Calculated properties

## 2H-TaSe2, Sn substituting for Se (Sn_Se), 1 out of 16
BEEF-vdW results
substitution energy: 2.16 eV

## Mg2Ca6Sr [P4/mmm, #123], neutral Sr-site vacancy (V_Sr), 36-atom supercell
r2SCAN+SOC results
density of electronic states g(E) within roughly 0.4 eV on either side of the Fermi level: 1.034 states/eV per atom

## Mg5PbNb2Ir8 [P4/mmm], far pair
r2SCAN+SOC results
remark: doubtful: it includes the strain energy of another functional's geometry
pair interaction energy (negative = attractive): 0.682 eV

## NiCu4 [I4/m]
r2SCAN+rVV10 results
density of electronic states g(E) within roughly 0.2 eV on either side of the Fermi level: 0.404 states/eV per atom

## ZnCuPt2 (100) surface [I4/mmm, #139], 5.9 Å thick film
SOGGA results
work function φ: 5.11 eV

## Zr4O [R-3, #148], neutral O-site vacancy (V_O) (site 2 of 2), 30-atom simulation cell, Zr-rich chemical potentials
PET-OMat-S (machine-learned potential) results
energy of formation: 0.09 eV

## Co3Ni [P-6m2], Fe substituting for Co (next to 9 Co and 3 Ni), 3.7% Fe
PBEsol results
density of electronic states g(E) within roughly 0.4 eV on either side of the Fermi level: 1.010 states/eV per atom
DOS spin polarization near EF: -59.26 %
net magnetic moment of the simulation cell (spin only): 50.63 Bohr magnetons
maximum spin magnetic moment on a single atom: 2.517 Bohr magnetons

## Ag3AuLa3 (100) surface [Imm2, #44], 9.3 Å thick film
r2SCAN results
surface energy γ: 0.89 J/m²

## CuAgMg (100) surface [P4/nmm, #129], 7.6 Å thick film
r2SCAN results
density of electronic states g(E) within roughly 0.2 eV on either side of the Fermi level: 0.325 states/eV per atom

## La4CaN4 [I4/m, #87]
r2SCAN+SOC results
density of electronic states g(E) within roughly 0.2 eV on either side of the Fermi level: 0.523 states/eV per atom

## Pb7S2Se3Te2 [P-1, #2], O substituting for Se (O_Se) (site 1 of 2), 1 out of 6
HSE06 results
calculated max. energy gap near EF: 1.079 eV
calculated HOMO-LUMO energy gap ΔEHL: 1.079 eV

## ordered Sn0.125Ge0.25Si0.625 [Amm2, #38]
LDA results
calculated HOMO-LUMO energy gap ΔEHL: 0.000 eV

## Cu3Na3P2Se7S [P1, #1]
r2SCAN results
CBM effective mass: 0.26 mₑ

## BiMg2Sr4P3 [Cm, #8]
PBEsol results
CBM effective mass: 0.31 mₑ

## rock-salt TiN [Fm-3m], Si substituting for Ti, 1 in 27
r2SCAN+D3(BJ)-ATM results
density of electronic states g(E) within roughly 0.4 eV on either side of the Fermi level: 0.387 states/eV per atom

## InV2 (100) surface [I4/mmm, #139], 7.9 Å thick film
LDA results
density of electronic states g(E) within roughly 0.2 eV on either side of the Fermi level: 1.239 states/eV per atom